Computed values

Formula; Space group; Case; Method; Remark; Result
HgY; Pm-3m, no. 221; (1 1 0) face, d_slab = 13.0 Å; optB88-vdW; doubtful; density of states N(E) averaged over approximately EF ± 0.2 eV 1.056 states/eV per atom
CoIrSi4; P4/mmm; (101) surface, 9.6 Å film; vdW-DF; -; density of states N(E) averaged over approximately EF ± 0.2 eV 0.517 states/eV per atom
Ta2ZrC3; Immm, no. 71; (0 0 1) face, d_slab = 4.8 Å; DFT-PBE; -; density of states N(E) averaged over approximately EF ± 0.2 eV 0.687 states/eV per atom
Sn4Cu; Ccce, no. 68; -; rev-vdW-DF2; -; density of states N(E) averaged over approximately EF ± 0.2 eV 0.431 states/eV per atom
HfTiSi4; F222; (110) surface, 8.4 Å film; DFT-PBE; -; density of states N(E) averaged over approximately EF ± 0.2 eV 0.605 states/eV per atom
CaMn2Ge2; I4/mmm; (100) surface, 3.9 Å film; DFT-PBEsol; -; "density of states N(E) averaged over approximately EF ± 0.2 eV 0.753 states/eV per atom; spin polarization near the Fermi level -10.19 %; largest local magnetic moment (spin contribution) 2.940 μB"
LaO; Fm-3m, no. 225; -; RPBE; -; "density of states N(E) averaged over approximately EF ± 0.2 eV 0.486 states/eV per atom; ⟨vF⟩ 7.205 10⁵ m/s"
Al3Ni; P21/m, no. 11; (0 1 0) face, d_slab = 8.6 Å; DFT-PBEsol; doubtful; density of states N(E) averaged over approximately EF ± 0.2 eV 0.346 states/eV per atom
Zr2Cu; I4/mmm, no. 139; (0 0 1) face, d_slab = 22.1 Å; DFT (LDA); -; density of states N(E) averaged over approximately EF ± 0.2 eV 1.123 states/eV per atom
Ga3SbS4; I4/mmm, no. 139; -; DFT-PBE; doubtful; density of states N(E) averaged over approximately EF ± 0.2 eV 0.478 states/eV per atom
PtRu3; Imm2, no. 44; (1 0 0) face, d_slab = 5.4 Å; DFT (LDA); -; density of states N(E) averaged over approximately EF ± 0.2 eV 1.518 states/eV per atom
3R-TaS2; R3m; -; PBE+rVV10L; -; "density of states N(E) averaged over approximately EF ± 0.2 eV 0.739 states/eV per atom; ⟨vF⟩ 2.711 10⁵ m/s"
Ta2PdS4Se2; Cm, no. 8; -; PBE+D3(BJ); -; density of states N(E) averaged over approximately EF ± 0.2 eV 0.150 states/eV per atom
PtGe4; P4/nbm, no. 125; (1 0 1) face, d_slab = 7.6 Å; rev-vdW-DF2; -; density of states N(E) averaged over approximately EF ± 0.2 eV 0.324 states/eV per atom
Ni3S2; R32; -; r2SCAN+rVV10; -; density of states N(E) averaged over approximately EF ± 0.2 eV 0.420 states/eV per atom
hcp Ag; P63/mmc; -; DFT-PBE; -; "density of states N(E) averaged over approximately EF ± 0.2 eV 0.294 states/eV per atom; ⟨vF⟩ 13.08 10⁵ m/s"
NbTiO4; Cmmm, no. 65; (1 0 0) face, d_slab = 9.9 Å; DFT-PBE; -; density of states N(E) averaged over approximately EF ± 0.2 eV 0.417 states/eV per atom
Al5Co2; C2/m, no. 12; (0 0 1) face, d_slab = 5.9 Å; DFT (LDA); -; density of states N(E) averaged over approximately EF ± 0.2 eV 0.619 states/eV per atom
Al; Fm-3m, no. 225; (1 1 0) face, d_slab = 8.5 Å; WC; -; density of states N(E) averaged over approximately EF ± 0.2 eV 0.531 states/eV per atom
Al3NiPtCo; C2/m, no. 12; (1 1 0) face, d_slab = 9.7 Å; DFT-PBE; -; "density of states N(E) averaged over approximately EF ± 0.2 eV 0.492 states/eV per atom; largest local magnetic moment (spin contribution) 0.000 μB"
Ga2NAs; R3m; -; PBE+D3; -; density of states N(E) averaged over approximately EF ± 0.2 eV 0.129 states/eV per atom
ordered Ta0.5Nb0.5; Cmmm, no. 65; (0 1 0) face, d_slab = 13.9 Å; DFT-PBEsol; -; density of states N(E) averaged over approximately EF ± 0.2 eV 1.298 states/eV per atom
Al9NbTa2; C2/m, no. 12; (1 0 0) face, d_slab = 4.2 Å; DFT (LDA); -; density of states N(E) averaged over approximately EF ± 0.2 eV 1.139 states/eV per atom
IrPd2NiGe2; P-4m2; (001) surface, 19.3 Å film; DFT (LDA); -; density of states N(E) averaged over approximately EF ± 0.2 eV 0.480 states/eV per atom
CoFe3; Pmma, no. 51; (1 0 0) face, d_slab = 4.0 Å; DFT (LDA); -; "density of states N(E) averaged over approximately EF ± 0.2 eV 1.093 states/eV per atom; spin polarization near the Fermi level -46.60 %; largest local magnetic moment (spin contribution) 2.709 μB"
LiZn; -; (111) film, about 11 Å thick, with Au for the outermost Li; PBEsol+D3(BJ); -; density of states N(E) averaged over approximately EF ± 0.2 eV 0.310 states/eV per atom
AlCaSi; -; (11-20)-oriented film, about 10 Å thick, orientation given in the ordered crystal's axes, with strontium in place of the outermost calcium; DFT-PBEsol; -; density of states N(E) averaged over approximately EF ± 0.2 eV 0.437 states/eV per atom
hexagonal HfB2; -; (11-20) face, d_slab = 9.4 Å; DFT-PBEsol; -; density of states N(E) averaged over approximately EF ± 0.2 eV 0.477 states/eV per atom
hcp Y; P63/mmc, no. 194; -; DFT-r2SCAN; -; density of states N(E) averaged over approximately EF ± 0.2 eV 1.810 states/eV per atom
ordered Hf0.2Zr0.8Se2; R-3m, no. 166; (0001) face, d_slab = 15.0 Å; DFT-PBEsol; -; density of states N(E) averaged over approximately EF ± 0.2 eV 0.296 states/eV per atom
1T-TiSe2; P-3m1; sheet, 2 layers; DFT (LDA); -; density of states N(E) averaged over approximately EF ± 0.2 eV 0.280 states/eV per atom
Al2In2AuCo; R-3m, no. 166; -; DFT-PBEsol; -; density of states N(E) averaged over approximately EF ± 0.2 eV 0.520 states/eV per atom